First-principles data

- clean TiN(100) surface, bis(acetylacetonato)dicarbonylruthenium adsorbed, surface cell area 1.78 nm²: transition-state theory on optB88-vdW//r2SCAN+rVV10 (remark: not checked against measurements; the adsorbed molecule has a nearly broken bond) activation energy for molecular desorption from the Arrhenius equation at 250 °C 3.40 eV, log10 k_des (k_des in s⁻¹) for desorption of the intact molecule at 150 °C -20.7, log10 k_des (k_des in s⁻¹) for desorption of the intact molecule at 250 °C -12.9, log10 k_des (k_des in s⁻¹) for desorption of the intact molecule at 350 °C -7.7, log10 k_des (k_des in s⁻¹) for desorption of the intact molecule at 450 °C -3.9
- amorphous HfO₂ with 6.7×10¹⁴ OH/cm², reaction HfCl4 → HfCl3* + Cl* at a full inhibitor layer of dichlorodimethylsilane (bound by SiMe2Cl2 + H* → SiC2H6Cl* + HCl; 3.3 per nm²), less one molecule per cell,, surface cell area 1.19 nm²: optB88-vdW//r2SCAN+rVV10 (remark: not checked against measurements; one patch of a glass that a learned potential made) reaction energy to the adsorbed products, relative to the separated reactants -0.86 eV
- clean Cu(111), reaction Ru(EtCp)2 → C14H17Ru* + H* (by C-H scission; Ru(EtCp)2 = bis(ethylcyclopentadienyl)ruthenium) at a full inhibitor layer of thiophene (bound by thiophene → C4H3S* + ½ H2; 4.7 per nm²), less one molecule per cell,, cell footprint 1.48 nm², gas pressure set to 10 Pa: transition-state theory on optB88-vdW//r2SCAN+rVV10 (remark: not checked against measurements; with estimated vibrations) Arrhenius activation energy at 250 °C, relative to the adsorbed state 1.84 eV, log10 of the first-order rate constant for reaction of the adsorbed species, in s⁻¹, at 250 °C -3.9, log10 of the backward rate constant (s⁻¹) at 250 °C 6.8, log10 of the probability of reaction per gas-surface collision at 250 °C -12.5
- amorphous SiO₂ with 4.1×10¹⁴ OH/cm², reaction O-H* + SiH2I2 → O-SiHI2* + H2 at a full inhibitor layer of (dimethylamino)trimethylsilane (bound by SiMe3(NMe2) + H* → SiC3H9* + C2H7N; 2.8 per nm²), surface cell area 1.45 nm²: HSE06-D3(BJ)//r2SCAN+rVV10 (remark: not checked against measurements; one patch of a glass that a learned potential made; the slab has a lower form) transition-state level, with the zero of energy at the separated reactants 1.71 eV, surface reaction barrier starting from the adsorbed state 2.32 eV, shift of the transition-state energy by the inhibitor, inhibited less uninhibited surface, each at its best site 1.20 eV, reaction energy to the adsorbed products, relative to the separated reactants -0.51 eV, reaction energy to the fully separated products, referenced to the separated reactants -0.51 eV
- bare W(110), MoCl5 adsorbed on a full inhibitor layer of 1-octanethiol (bound by OctSH → C8H17S* + ½ H2; 6.1 per nm²), less one molecule per cell,, 1.48 nm² cell: optB88-vdW//r2SCAN+rVV10 (remark: not checked against measurements; it binds more strongly between the inhibitors; the adsorbed precursor is ionized, so this holds only at about one per cell) molecular adsorption energy (negative if bound) -1.20 eV
- clean Ru(0001), bis(cyclopentadienyl)dimethylhafnium adsorbed on a full inhibitor layer of trimethoxy(propyl)silane (bound by Si(nPr)(OMe)3 → SiC6H15O3* + ½ H2; 1.9 per nm²), surface cell area 1.57 nm²: optB88-vdW//r2SCAN+rVV10 (remark: not checked against measurements) molecular adsorption energy (negative if bound) -0.84 eV